Calculated properties

We ran LAK on SnSi$_{5}$Ge$_{5}$C (space group #6) (remark: doubtful: it includes the strain energy of another functional's geometry) and found that its energy of mixing from SnSi5Ge6 and SnSi5C6 in the Pm structure is 226.1 meV/atom.